{"formula": "MoNi2Al", "sg": "P63/mmc", "xc": "SCAN", "remark": "doubtful: it includes the strain energy of another functional's geometry", "E_f [eV atom⁻¹]": -0.2}
{"formula": "Sc3PtO", "sg": "Pm-3m", "xc": "HSE06", "remark": "doubtful: it includes the strain energy of another functional's geometry", "E_f [eV atom⁻¹]": -1.9}
{"formula": "trigonal TlGa2Al3As6", "sg": "P3m1", "xc": "HSE06", "E_f [eV atom⁻¹]": -0.4}
{"formula": "Ti3NbRu", "sg": "R3m", "xc": "LDA", "E_f [eV atom⁻¹]": -0.3}
{"formula": "WAu3", "sg": "P63/mmc", "xc": "rev-vdW-DF2", "remark": "doubtful: it includes the strain energy of another functional's geometry", "E_f [eV atom⁻¹]": 0.5}
{"formula": "cubic TaPtCu4", "sg": "F-43m", "xc": "r2SCAN+SOC", "remark": "doubtful: it includes the strain energy of another functional's geometry", "E_f [eV atom⁻¹]": -0.2}
{"formula": "tetragonal CaRu2GeP", "sg": "I4mm", "xc": "GGA-PBEsol", "E_f [eV atom⁻¹]": -0.8}
{"formula": "hexagonal Hf3Si5", "sg": "P-62m", "xc": "MACE-MPA-0 (machine-learned potential)", "E_f [eV atom⁻¹]": -0.5}